First-principles data

At the r2SCAN level, Si5GeN8 in Cc, no. 9 (-1% biaxial strain in the (001) plane) shows a longest center-to-vertex distance in the N coordination polyhedron of 1.836 Å and an ε⊥ (normal to the (001) plane) of 0.572 %.

According to GLLB-SC, an atomically thin sheet of CdMgCl4 (+3.2% biaxial strain in its plane) has a calculated minimum direct band gap of 6.710 eV.

According to PET-OMAD-S (machine-learned potential), Ti3VSi4 in Pm has a B0 of 152 GPa.

According to MACE-MPA-0 (machine-learned potential), MgCd3Zn4O8 in Pm, no. 6 (+2.25% uniaxial strain along [001]) has an E_strained − E_unstrained of 2.610 meV/atom and a uniaxial stress (+ tensile, − compressive) of 2.753 GPa.

At the revPBE+SOC level, Sr2MgWO6 in I4/m (remark: doubtful) shows a conduction-band effective mass of 1.36 m0.

At the PBE level, Al2PAs in R3m, no. 160 (-0.75% uniaxial strain along [11-20]) shows a mean transverse normal strain of 0.183 %.

According to PET-OMat-S (machine-learned potential), Li2SrNb2O7 in I4/mmm (-1% biaxial strain in the (001) plane) has an E_strained − E_unstrained of 2.455 meV/atom and an average of the two in-plane principal stresses (tension taken as positive) of -3.205 GPa.

According to PET-MAD-S 1.6+D3(BJ) (machine-learned potential), BaCaTi2O6 in P4/mmm, no. 123 (+0.5% biaxial strain in the (001) plane) has a minimum optical phonon frequency ω_min at the Γ point (imaginary modes negative) of -147.6 cm^-1.